Compound; Symmetry; System; Theory; Remark; Result; experiment
triclinic Al6PAsSb4; P1; -; HSE06+SOC; -; "calculated widest gap in the density of states around EF 1.369 eV; calculated HOMO-LUMO energy gap ΔEHL 1.369 eV"; -
Ag; -; slab model of the (311) surface, t ≈ 10 Å, outermost Ag atoms replaced with Al; PBEsol; -; "nearest-neighbor distance averaged over all atoms 2.657 Å; out-of-plane distance between the outermost atoms 7.654 Å; nearest-neighbor distance between a substituted site and the rest of the film 2.602 Å"; -
hexagonal La2PdAgGe2; P-6m2; -; PBEsol; -; electronic DOS in a window of about ±0.4 eV centered on the Fermi energy 0.731 states/eV per atom; -
triclinic Hf5Nb4C6; P1; -; HSE06; -; calculated energy band gap 0.00 eV; -
WAlO4; C2/m; Bi substituting for W, 1 in 8; r2SCAN; -; "unit cell dimension a 9.143 Å; lattice constant b 5.840 Å; length of lattice vector c 4.572 Å; average distance from the dopant site to its 6 nearest neighbors 2.165 Å; relative variation of the volume per atom 2.717 %"; -
tetragonal In4AsSb3; I-42m; neutral Sb-on-As antisite defect, 32-atom host supercell, chemical potentials taken from the elemental phases; AM05; doubtful: it includes the strain energy of another functional's geometry; energy of formation 0.22 eV; -
ZrNiSi; I4/mmm; (001) surface, 12.9 Å film; vdW-DF-C09; -; electronic DOS in a window of about ±0.2 eV centered on the Fermi energy 0.626 states/eV per atom; -
rhombohedral CrS2; R3m; 2D sheet, 1 ML; PBEsol+DMFT; -; calculated energy band gap 0.82 eV; -
rhombohedral Hf2WTiC4(11-20) surface; R3m; film thickness 6.3 Å; r2SCAN+SOC; -; electronic DOS in a window of about ±0.2 eV centered on the Fermi energy 0.349 states/eV per atom; -
Mg2SnGeN4; Pc; Cu substituting for Mg (site 1 of 2), 12.5% Cu; PBEsol+D3(BJ); -; "calculated widest gap in the density of states around EF 1.049 eV; calculated HOMO-LUMO energy gap ΔEHL 0.000 eV"; -
cubic Ti3Te; Pm-3m; -; HSE06; -; calculated energy band gap 0.00 eV; -
trigonal SrVZnF6(11-20) surface; P312; film thickness 5.4 Å; PBEsol+DMFT; -; calculated energy band gap 3.87 eV; -
tetragonal Ti5Ta3N4; P4mm; -; PBEsol; -; electronic DOS in a window of about ±0.4 eV centered on the Fermi energy 0.734 states/eV per atom; -
ZrNb2N; P4/nmm; -; r2SCAN+SOC; -; electronic DOS in a window of about ±0.2 eV centered on the Fermi energy 0.674 states/eV per atom; -
rhombohedral MgAl2O4; R3m; -; r2SCAN; -; "unit cell dimension a 5.689 Å; length of lattice vector c 14.06 Å; ρ 3.598 g cm⁻³; nearest-neighbor distance averaged over all atoms 1.862 Å; mean nearest-neighbour (NN) distance of aluminum for a coordination number of 4 1.878 Å"; MgAl2O4 (spinel, Fd-3m): density = 3.58 g/cm³ (transparent ceramic)
tetragonal BaMgAgGe2(100) surface; I-4m2; film thickness 6.8 Å; r2SCAN; -; γ_surf 0.95 J/m^2; -